DFT results

According to DFT-r2SCAN, Sr2Ni3GaGe4 (P-4m2) has an elastic constant C11 of 155 GPa, an elastic constant C12 of 42.8 GPa, an elastic constant C13 of 66.7 GPa, an elastic constant C33 of 145 GPa, an elastic constant C44 of 48.2 GPa and an elastic constant C66 of 32.9 GPa.
According to r2SCAN+rVV10, monoclinic GaAlSe3 (Cc) has an elastic constant C44 of 22.8 GPa, an elastic constant C55 of 22.0 GPa, an elastic constant C66 of 27.3 GPa, an elastic constant C15 of 9.1 GPa, an elastic constant C25 of -9.3 GPa and an elastic constant C35 of -2.4 GPa.
According to r2SCAN+rVV10, orthorhombic Ba2OI2 (Ibam) has an elastic constant C44 of 5.7 GPa, an elastic constant C55 of 16.9 GPa and an elastic constant C66 of 7.2 GPa.
According to DFT-r2SCAN, tetragonal NbW5Mo2 (I4/mmm) has an elastic constant C11 of 512 GPa, an elastic constant C12 of 180 GPa, an elastic constant C13 of 179 GPa, an elastic constant C33 of 514 GPa, an elastic constant C44 of 120 GPa and an elastic constant C66 of 119 GPa.
At the DFT-r2SCAN level, AlSnO(BO3) (Pnma) shows an elastic constant C11 of 120 GPa, an elastic constant C12 of 49.4 GPa, an elastic constant C13 of 76.5 GPa, an elastic constant C22 of 269 GPa, an elastic constant C23 of 72.6 GPa and an elastic constant C33 of 144 GPa.
According to DFT-r2SCAN, orthorhombic YMg4Ni (Pmma) has an elastic constant C44 of 44.8 GPa, an elastic constant C55 of 35.2 GPa and an elastic constant C66 of 55.1 GPa.
According to DFT-r2SCAN, CsErP4O12 (P21/c) has an elastic constant C11 of 104 GPa, an elastic constant C12 of 41.4 GPa, an elastic constant C13 of 36.4 GPa, an elastic constant C22 of 127 GPa, an elastic constant C23 of 54.5 GPa and an elastic constant C33 of 137 GPa.
According to r2SCAN+rVV10, monoclinic Ta4MoSe10 (Cm) has an elastic constant C46 of -23.7 GPa.
According to DFT-r2SCAN, Mg3PdZn8 (R3m) has an elastic constant C11 of 160 GPa, an elastic constant C12 of 57.2 GPa, an elastic constant C13 of 49.4 GPa, an elastic constant C33 of 166 GPa, an elastic constant C44 of 49.1 GPa and an elastic constant C14 of -9.2 GPa.
At the r2SCAN+rVV10 level, Zr5Te8 (C2/m) shows an elastic constant C46 of -6.9 GPa.
At the r2SCAN+rVV10 level, monoclinic In4Bi (C2/m) shows an elastic constant C46 of -13.8 GPa.
At the r2SCAN+rVV10 level, UO2(OH)2 (Cmce) shows an elastic constant C44 of 10.3 GPa, an elastic constant C55 of 61.1 GPa and an elastic constant C66 of 13.7 GPa.
According to DFT-r2SCAN, SrIrPdGaSn (P4/nmm) has an elastic constant C11 of 138 GPa, an elastic constant C12 of 70.7 GPa, an elastic constant C13 of 89.0 GPa, an elastic constant C33 of 146 GPa, an elastic constant C44 of 31.3 GPa and an elastic constant C66 of 16.3 GPa.
According to DFT-r2SCAN, orthorhombic Sr5LaZn6 (Cmmm) has an elastic constant C44 of 22.9 GPa, an elastic constant C55 of 23.4 GPa and an elastic constant C66 of 16.2 GPa.
According to r2SCAN+rVV10, orthorhombic LaI3 (lanthanum(III) iodide) (Cmcm) has an elastic constant C11 of 50.2 GPa, an elastic constant C12 of 12.3 GPa, an elastic constant C13 of 19.1 GPa, an elastic constant C22 of 22.2 GPa, an elastic constant C23 of 7.9 GPa and an elastic constant C33 of 52.5 GPa.
At the DFT-r2SCAN level, ErVO4 (I41/a) shows an elastic constant C16 of 30.0 GPa.
According to r2SCAN+rVV10, C28H22N2Nd2O18 (P-1) has an elastic constant C45 of -15.0 GPa, an elastic constant C46 of 3.5 GPa and an elastic constant C56 of -8.6 GPa.
According to DFT-r2SCAN, orthorhombic Ba4Y2Cu6O13 (YBCO6.5) (Pmmm) has an elastic constant C44 of 34.1 GPa, an elastic constant C55 of 47.3 GPa and an elastic constant C66 of 88.8 GPa.
At the DFT-r2SCAN level, orthorhombic BaGaO(BO3) (Pccn) shows an elastic constant C11 of 119 GPa, an elastic constant C12 of 63.4 GPa, an elastic constant C13 of 60.0 GPa, an elastic constant C22 of 69.6 GPa, an elastic constant C23 of 37.4 GPa and an elastic constant C33 of 147 GPa.
At the r2SCAN+rVV10 level, SbSe2 (C2/m) shows an elastic constant C11 of 42.8 GPa, an elastic constant C12 of 7.7 GPa, an elastic constant C13 of 15.1 GPa, an elastic constant C22 of 72.7 GPa, an elastic constant C23 of 21.9 GPa and an elastic constant C33 of 61.4 GPa.
According to DFT-r2SCAN, cubic LiPt7 (Fm-3m) has an elastic constant C11 of 326 GPa, an elastic constant C12 of 200 GPa and an elastic constant C44 of 100 GPa.
According to r2SCAN+rVV10, triclinic Tl4Ta2S11 (P-1) has an elastic constant C45 of -0.1 GPa, an elastic constant C46 of 0.1 GPa and an elastic constant C56 of 0.5 GPa.
According to DFT-r2SCAN, monoclinic Ag2CdSiSe2S2 (C2) has an elastic constant C44 of 21.8 GPa, an elastic constant C55 of 14.8 GPa, an elastic constant C66 of 20.5 GPa, an elastic constant C15 of -3.2 GPa, an elastic constant C25 of -0.3 GPa and an elastic constant C35 of 4.3 GPa.
At the r2SCAN+rVV10 level, C3H9Li2NO7S (P-1) shows an elastic constant C24 of 5.0 GPa, an elastic constant C25 of -0.4 GPa, an elastic constant C26 of 2.7 GPa, an elastic constant C34 of 8.0 GPa, an elastic constant C35 of 2.8 GPa and an elastic constant C36 of 2.8 GPa.